Calculated properties

We ran PBE+D3(BJ) on a neutral Se interstitial in ZrSSe (P63mc) (24-atom cell) and found that its displacement d_max of the most displaced host atom is 1.198 Å.
When a neutral F interstitial in Bi2GeO5 (Cmc21) (32-atom cell) is calculated with DFT (r2SCAN), the displacement d_max of the most displaced host atom is 0.863 Å.
We ran DFT-PBEsol on neutral interstitial fluorine (F_i) in Al1 F3 (Pm-3m, #221) (32-atom host supercell) and found that its displacement d_max of the most displaced host atom is 0.031 Å.
When a neutral Cs vacancy in Cs3Y3N2 (P-62m) (24-atom cell) is calculated with DFT-PBE, the displacement d_max of the most displaced host atom is 0.528 Å.
When a neutral N interstitial in rock-salt HfN (Fm-3m) (32-atom cell) is calculated with DFT-PBEsol, the displacement d_max of the most displaced host atom is 0.311 Å.
When neutral interstitial tantalum (Ta_i) in Hf2 O8 Ta1 Zr1 (Amm2, #38) (24-atom host supercell) is calculated with DFT-PBEsol, the displacement d_max of the most displaced host atom is 0.337 Å.
We ran rev-vdW-DF2 on neutral interstitial tungsten (W_i) in ordered W0.5Mo0.5Te2 (P-3m1, #164) (36-atom host supercell) and found that its displacement d_max of the most displaced host atom is 1.422 Å.
When the neutral hydrogen interstitial (H_i) in β-Si3N4 (28-atom host supercell) is calculated with DFT-PBEsol, the displacement d_max of the most displaced host atom is 0.249 Å.
When a neutral Ge interstitial in Pd2Ni2GeSi3 (Pm) (32-atom cell) is calculated with DFT-PBE, the displacement d_max of the most displaced host atom is 2.261 Å.
When neutral interstitial selenium (Se_i) in chalcopyrite AgAlSe2 (I-42d, #122) (32-atom host supercell) is calculated with DFT-PBEsol, the displacement d_max of the most displaced host atom is 1.467 Å.
We ran DFT-PBE on a neutral vacant aluminum site (Va_Al) (4-fold site) in Al2 C1 S1 (R3m, #160) (28-atom supercell, -2% in-plane biaxial strain, (0001)-oriented in the ordered crystal's frame) and found that its displacement d_max of the most displaced host atom is 0.361 Å.
When the neutral lithium interstitial (Li_i) in Cu2 O3 Sr1 (Cmmm, #65) (36-atom host supercell) is calculated with DFT (r2SCAN), the displacement d_max of the most displaced host atom is 0.153 Å.
When the neutral carbon interstitial (C_i) in Ba3 Mo2 O7 (I4/mmm, #139) (24-atom host supercell) is calculated with DFT-PBEsol, the displacement d_max of the most displaced host atom is 0.180 Å.
When a neutral O interstitial in CuO (P42/mmc) (32-atom cell) is calculated with DFT-PBEsol, the displacement d_max of the most displaced host atom is 0.679 Å.
When the neutral hydrogen interstitial (H_i) in ε-InSe (biaxial ε_∥ = -2% on (0001), 32 atoms/cell) is calculated with PBE+D3(BJ), the displacement d_max of the most displaced host atom is 0.501 Å.
When a neutral vacant carbon site (Va_C) (4-fold site) in C2 Si1 Zr1 (Pmc21, #26) (32-atom host supercell) is calculated with DFT-PBE, the displacement d_max of the most displaced host atom is 0.136 Å.
We ran DFT-PBEsol on a neutral Li interstitial in SiGe (Pm) (32-atom cell) and found that its displacement d_max of the most displaced host atom is 0.092 Å.
When a neutral In interstitial in delafossite CuInO2 (R-3m) (28-atom cell) is calculated with DFT-PBEsol, the displacement d_max of the most displaced host atom is 0.674 Å.
When a neutral Se interstitial in TiSe (Pnma) (32-atom cell) is calculated with DFT-PBE, the displacement d_max of the most displaced host atom is 1.957 Å.
We ran PBE+D3(BJ) on the neutral lithium interstitial (Li_i) in Nb1 S2 Se2 W1 (P3m1, #156) (24-atom host supercell) and found that its displacement d_max of the most displaced host atom is 0.081 Å.
We ran PBE+D3(BJ) on neutral interstitial molybdenum (Mo_i) in Mo1 Re1 S2 Se2 (P1, #1) (24-atom host supercell) (remark: doubtful: the cells may differ in a second way, such as a distortion that only some of them made, so their differences needn't come from the stated change) and found that its displacement d_max of the most displaced host atom is 1.081 Å.
We ran DFT (r2SCAN) on a neutral Li interstitial in hexagonal LaCl3 (P63/m) (24-atom cell) and found that its displacement d_max of the most displaced host atom is 0.150 Å.
When neutral interstitial iron (Fe_i) in tetragonal Zr2Fe (24-atom host supercell) is calculated with DFT-PBEsol, the displacement d_max of the most displaced host atom is 0.283 Å.
When a neutral N interstitial in rock-salt ZrC (Fm-3m) (32-atom cell) is calculated with DFT-PBEsol, the displacement d_max of the most displaced host atom is 0.580 Å.